DFT results

HSE06 ΔSCF on r2SCAN geometries predicts that an In atom (with a share of the trapped electrons; neighbours O at 2.12 and 2.40 Å; nearest metal Zn at 3.06 Å; 2.96 Å from the defect) at interstitial H (charge -1; as a hydroxyl; nearest metals Ga at 2.4 Å, Zn at 2.6 Å, In at 3.0 Å, Ga at 3.1 Å and Ga at 3.5 Å) in amorphous In-Ga-Zn oxide (In:Ga:Zn = 1:2:1) (remark: not checked against measurements; a learned potential made the glass; it may ionize in a larger cell; metals trap two of the electrons, and in HSE06 such forms are almost never as stable as charge +1; without the cell's charged background, about 0.2 eV higher per unit of positive charge) has a ΔBE(In 3d) relative to the In mean in the defect-free film of -0.75 eV. ωB97M-V/SMD//B3LYP-D4 predicts that the aqueous cleavage of the Ge-O bond of GeH(GeH3)2-OH (a cluster model of germanium) by acid hydrolysis with H3O⁺ (3 further explicit waters, etchant at 1 mol/L, associative path) (remark: this method missed its lab check; rough, as its top isn't a saddle) has an activation free energy at 25 °C (largest rise from the reactants or any earlier minimum) of 25.2 kJ/mol, a base-10 logarithm of the per-bond Eyring rate in s⁻¹ at 25 °C and an etchant concentration of 1 mol L⁻¹ of 8.4 and a log_10 of the second-order transition-state theory rate constant per bond in M⁻¹ s⁻¹ (25 °C, dilute limit) of 8.4. LAK ΔSCF on r2SCAN geometries gives an O atom (neighbours Ga at 1.84 Å (which has 4 O), In at 2.17 Å (5 O), In at 2.44 Å (6 O), In at 2.49 Å (5 O); 2.49 Å from the defect) at an O vacancy with one H 2.1 Å away (charge -1; as H on metal; the missing O was bonded to 1 In and 2 Ga; the metals nearest to the vacant site are Ga at 1.6 Å, Ga at 1.6 Å, In at 2.3 Å, Ga at 3.5 Å and Ga at 3.8 Å) in amorphous oxide with a metal composition of In:Ga:Zn = 2:3:1 (remark: not checked against measurements; a learned potential made the glass; metals trap two of the electrons, and in HSE06 such forms are almost never as stable as charge +1; without the cell's charged background, about 0.2 eV higher per unit of positive charge) a ΔBE(O 1s) relative to the O mean in the defect-free film of -0.34 eV. PBEsol on r2SCAN+rVV10 geometries gives (Na, Nb) co-substituted perovskite BaTiO<sub>3</sub> (2 Na on Ba sites and 2 Nb on Ti sites per 8 formula units) (single SQS, zero stress, space group Cm, pseudocubic a ≤ b ≤ c) (remark: this method missed its lab check) an ε<sub>∞</sub>,aa of 5.98, a bb component of the electronic dielectric tensor of 5.98 and an ε^∞_cc of 5.52.